Simulation summary

ferroelectric LiTaO₃ | RS-DDH | theoretical widest gap in the density of states around E_F 5.836 eV | theoretical E_LUMO − E_HOMO 5.836 eV [measured: band gap = 4.6 eV]
Nb₂VSi₂(100) surface (P4/mbm), film 13.0 angstroms in thickness | HISS | theoretical energy band gap 0.0 eV